First-principles data

crystal	symmetry	system	method	remark	result
NbSiC2	No. 156	P3m1 configuration, 25% heteroatomic pairs	GGA-PBE	-	electronic density of states near the Fermi level (within about 0.4 eV) 0.283 states/eV per atom
AuAlSb4O12	P2/m	+1.6% biaxial strain in the (010) plane	GGA-PBE	doubtful	electronic density of states near the Fermi level (within about 0.4 eV) 0.104 states/eV per atom
Fe-Pt-Ni compound Fe7Pt8Ni	No. 65	(001)-plane biaxial strain: -3%	LDA	-	electronic density of states near the Fermi level (within about 0.4 eV) 1.066 states/eV per atom; spin polarisation near the Fermi level -19.74 %; largest single-site spin moment (m_max) 2.729 Bohr magnetons
Ti6HfC2N5	No. 160	(0001)-plane biaxial strain: -3.6%	GGA-PBEsol	-	electronic density of states near the Fermi level (within about 0.4 eV) 0.310 states/eV per atom; strain energy per atom 47.58 meV per atom; avg. in-plane stress (+ = tension) -22.57 GPa
La3TiAl2O9 (lanthanum titanium aluminum oxide)	No. 123	uniaxial strain ε = +2% along [110]	GGA-PBE	-	electronic density of states near the Fermi level (within about 0.4 eV) 0.206 states/eV per atom; spin polarisation near the Fermi level 30.88 %; largest single-site spin moment (m_max) 0.516 Bohr magnetons; strain energy per atom 3.451 meV per atom; σ_uniaxial (tensile > 0) 4.904 GPa
CoTe2	Pa-3	-	LDA (VWN)	-	electronic density of states near the Fermi level (within about 0.4 eV) 0.703 states/eV per atom
W2MoReS8 (tungsten molybdenum rhenium sulfide)	No. 187	shear strain of +4.5% between the [1-100] and [11-20] directions	optB88-vdW	-	electronic density of states near the Fermi level (within about 0.4 eV) 0.273 states/eV per atom
FeMnO2 (iron manganese oxide)	No. 12	-	GGA-PBE	doubtful	electronic density of states near the Fermi level (within about 0.4 eV) 0.663 states/eV per atom